Simulation summary

Compound & Space group & Case & Theory & Calculated direct gap E_g,dir [eV] \\
\hline
WMoSe₂Te₂ & P3m1 & ε = +1.5% along [11-20], all other strain components zero & HSE06 hybrid DFT & 1.518 \\